First-principles data

According to SevenNet-0 (machine-learned potential), Cs<sub>2</sub>AlH<sub>5</sub> (space group P4/mmm, no. 123) has an E<sub>form</sub> of -0.27 eV atom⁻¹.
At the PBEsol level, CaY<sub>3</sub>Pt<sub>4</sub>Zn<sub>2</sub> (space group C2, no. 5) shows an E<sub>form</sub> of -0.98 eV atom⁻¹.
At the SG4 level, NbTi5C6 (space group P-3m1) shows an E<sub>form</sub> of -0.87 eV atom⁻¹.
According to r²SCAN, Ga<sub>5</sub>P<sub>3</sub>As<sub>2</sub> (space group Cm, no. 8) has an E<sub>form</sub> of -0.49 eV atom⁻¹.
According to optB88-vdW, SnPbS2 (space group Pm) (remark: doubtful: it includes the strain energy of another functional's geometry) has an E<sub>form</sub> of -0.70 eV atom⁻¹.
At the PET-MAD-S 1.6 (machine-learned potential) level, VNbN<sub>2</sub> (space group Pmm2, no. 25) shows an E<sub>form</sub> of -1.32 eV atom⁻¹.
According to vdW-DF3-opt1, Nb<sub>2</sub>VCN<sub>2</sub> (space group Cm, no. 8) (remark: doubtful: it includes the strain energy of another functional's geometry) has an E<sub>form</sub> of -1.01 eV atom⁻¹.
According to PET-MAD-S 1.6 (machine-learned potential), HfV<sub>5</sub>W<sub>2</sub> (space group I4/mmm, no. 139) has an E<sub>form</sub> of 0.02 eV atom⁻¹.
At the HSE06 level, Ta<sub>2</sub>Ru (space group P-3m1, no. 164) shows an E<sub>form</sub> of -0.44 eV atom⁻¹.
At the r2SCAN+rVV10 level, Li<sub>2</sub>Ag<sub>2</sub>TiS<sub>4</sub> (space group C222, no. 21) (remark: doubtful: it includes the strain energy of another functional's geometry) shows an E<sub>form</sub> of -0.93 eV atom⁻¹.
According to PBEsol, Hf<sub>2</sub>CrIn (space group P4/mmm, no. 123) has an E<sub>form</sub> of -0.08 eV atom⁻¹.
According to r2SCAN+SOC, Sn<sub>2</sub>WMoTe<sub>8</sub> (space group P3m1, no. 156) (remark: doubtful: it includes the strain energy of another functional's geometry) has an E<sub>form</sub> of 0.01 eV atom⁻¹.
At the r²SCAN level, Rh<sub>5</sub>Au<sub>4</sub> (space group I4/mmm, no. 139) shows an E<sub>form</sub> of 0.19 eV atom⁻¹.
At the r2SCAN+rVV10+SOC level, BaCa<sub>2</sub>Pb<sub>3</sub>S<sub>6</sub> (space group C2/m, no. 12) shows an E<sub>form</sub> of -1.53 eV atom⁻¹.
According to HSE06, Ba2SrCaSe4 (space group Cmmm) has an E<sub>form</sub> of -2.20 eV atom⁻¹.
At the WC level, Ag<sub>2</sub>SnGeBr<sub>6</sub> (space group R3, no. 146) (remark: doubtful: it includes the strain energy of another functional's geometry) shows an E<sub>form</sub> of -0.59 eV atom⁻¹.
According to PBEsol, Ba<sub>2</sub>SiO<sub>4</sub> (barium orthosilicate) (space group Fddd, no. 70) has an E<sub>form</sub> of -3.00 eV atom⁻¹. Experimentally, Ba2SiO4 (Pnma) has a formation enthalpy of -2287.8 kJ/mol (298 K).
At the PBEsol level, Mg6CdO7 (space group Immm) shows an E<sub>form</sub> of -2.53 eV atom⁻¹.
According to PBEsol, BaAg<sub>2</sub>Sn<sub>2</sub> (space group I4/mmm, no. 139) has an E<sub>form</sub> of -0.45 eV atom⁻¹.
At the HSE06 level, LuOBr (lutetium oxybromide) (space group P4/nmm, no. 129) (remark: doubtful: it includes the strain energy of another functional's geometry) shows an E<sub>form</sub> of -3.06 eV atom⁻¹.
According to MACE-MPA-0 (machine-learned potential), AgCu<sub>2</sub>PS<sub>4</sub> (space group Pmn2<sub>1</sub>, no. 31) has an E<sub>form</sub> of -0.25 eV atom⁻¹.
At the r2SCAN+SOC level, Ta<sub>2</sub>IrPtCu<sub>2</sub>Al<sub>2</sub> (space group P-4m2, no. 115) (remark: doubtful: it includes the strain energy of another functional's geometry) shows an E<sub>form</sub> of -0.49 eV atom⁻¹.
At the PET-OMat-S (machine-learned potential) level, HfNbZn<sub>6</sub> (space group P4/mmm, no. 123) shows an E<sub>form</sub> of -0.18 eV atom⁻¹.
According to r2SCAN+SOC, TiNbVN<sub>3</sub> (space group Cm, no. 8) has an E<sub>form</sub> of -1.38 eV atom⁻¹.
According to MACE-MPA-0 (machine-learned potential), Lu<sub>2</sub>Sc<sub>3</sub>AgSe<sub>8</sub> (space group R3m, no. 160) has an E<sub>form</sub> of -1.54 eV atom⁻¹.
At the PET-OMAD-S (machine-learned potential) level, BaCaCd<sub>2</sub>Ag<sub>2</sub> (space group P-3m1, no. 164) shows an E<sub>form</sub> of -0.30 eV atom⁻¹.
At the vdW-DF2 level, Nb<sub>2</sub>S<sub>5</sub> (space group C2/c, no. 15) (remark: doubtful: it includes the strain energy of another functional's geometry) shows an E<sub>form</sub> of -1.13 eV atom⁻¹.
At the PET-OMat-S (machine-learned potential) level, NbIrCo (space group P6<sub>3</sub>/mmc, no. 194) shows an E<sub>form</sub> of -0.38 eV atom⁻¹.
At the SCAN level, CaAsS<sub>3</sub> (space group R-3, no. 148) (remark: doubtful: it includes the strain energy of another functional's geometry) shows an E<sub>form</sub> of -1.00 eV atom⁻¹.
According to AM05, Al2GaInSb4 (space group #8) (remark: doubtful: it includes the strain energy of another functional's geometry) has an E<sub>form</sub> of -0.09 eV atom⁻¹.
According to r2SCAN+D3(BJ), TiTeS (space group Cm, no. 8) has an E<sub>form</sub> of -1.08 eV atom⁻¹.
According to MS1, Ba<sub>2</sub>ZnPb (space group Fm-3m, no. 225) has an E<sub>form</sub> of -0.47 eV atom⁻¹.